TiZnBi in I4/mmm; PET-OMat-S (machine-learned potential); elastic stiffness constant C44: 18.66 GPa; VRH Poisson's ratio: 0.329; vL (polycrystal): 3.300 km/s; vt (polycrystal): 1.668 km/s; θD from the mean sound velocity: 201.5 K
Ti3Nb2W2N7 in P3m1; MACE-MPA-0 (machine-learned potential); elastic stiffness constant C44: 93.92 GPa; VRH Poisson's ratio: 0.314
MgIn2SnO6 in R3; DFT-PBEsol; elastic stiffness constant C44: 68.64 GPa; VRH Poisson's ratio: 0.301; vL (polycrystal): 6.218 km/s; vt (polycrystal): 3.316 km/s; θD from the mean sound velocity: 482.4 K
Ru4RhNi in P3m1; PET-OMat-S (machine-learned potential); elastic stiffness constant C44: 111.1 GPa; VRH Poisson's ratio: 0.284; vL (polycrystal): 6.197 km/s; vt (polycrystal): 3.403 km/s; θD from the mean sound velocity: 475.3 K
YCuP in I4_1md; MACE-MPA-0 (machine-learned potential); elastic stiffness constant C44: 63.87 GPa; VRH Poisson's ratio: 0.251; vL (polycrystal): 5.792 km/s; vt (polycrystal): 3.338 km/s; θD from the mean sound velocity: 422.9 K
Sr3Ti2O6 in I4/mmm; SevenNet-0 (machine-learned potential); elastic stiffness constant C44: 48.20 GPa; VRH Poisson's ratio: 0.288
PtPd2Ag3 in P-3m1; DFT-PBEsol; elastic stiffness constant C44: 41.49 GPa; VRH Poisson's ratio: 0.366
Sc2SbTe in P4/mmm; PET-OMAD-S (machine-learned potential); elastic stiffness constant C44: 24.23 GPa; VRH Poisson's ratio: 0.266; vL (polycrystal): 4.599 km/s; vt (polycrystal): 2.595 km/s; θD from the mean sound velocity: 296.4 K
Zr2Ti2C3N in R-3m; PET-OMAD-S (machine-learned potential); elastic stiffness constant C44: 178.9 GPa; VRH Poisson's ratio: 0.208; vL (polycrystal): 8.624 km/s; vt (polycrystal): 5.236 km/s; θD from the mean sound velocity: 771.3 K
LiScAuAl in F-43m; DFT-PBEsol; elastic stiffness constant C44: 90.34 GPa; VRH Poisson's ratio: 0.240; vL (polycrystal): 5.081 km/s; vt (polycrystal): 2.972 km/s; θD from the mean sound velocity: 388.4 K
SrPd4Si2 in P4_2/mnm; PET-OMAD-S (machine-learned potential); elastic stiffness constant C44: 66.08 GPa; VRH Poisson's ratio: 0.337; vL (polycrystal): 4.970 km/s; vt (polycrystal): 2.465 km/s; θD from the mean sound velocity: 323.2 K
Fe3Co2Ni3 in P3m1; MEAM (force field); elastic stiffness constant C44: 61.99 GPa; VRH Poisson's ratio: 0.332
TiBi4 in P4/mcc; PET-OMat-S (machine-learned potential) (remark: doubtful: it relaxed to a cell whose proportions differ from the given one's by over 8%); elastic stiffness constant C44: 12.25 GPa; VRH Poisson's ratio: 0.329; vL (polycrystal): 2.231 km/s; vt (polycrystal): 1.125 km/s; θD from the mean sound velocity: 119.8 K
HgMgSe2 in I-42d; DFT-r2SCAN; elastic stiffness constant C44: 22.49 GPa; VRH Poisson's ratio: 0.360; vL (polycrystal): 3.503 km/s; vt (polycrystal): 1.640 km/s; θD from the mean sound velocity: 181.1 K
Y5SiSe4 in I4/m; MACE-MPA-0 (machine-learned potential); elastic stiffness constant C44: 30.17 GPa; VRH Poisson's ratio: 0.247; vL (polycrystal): 4.871 km/s; vt (polycrystal): 2.823 km/s; θD from the mean sound velocity: 322.0 K
Sr4CaCdN2Bi2 in P4/mmm; BEEF-vdW; elastic stiffness constant C44: 39.33 GPa; VRH Poisson's ratio: 0.190; vL (polycrystal): 3.954 km/s; vt (polycrystal): 2.447 km/s; θD from the mean sound velocity: 267.3 K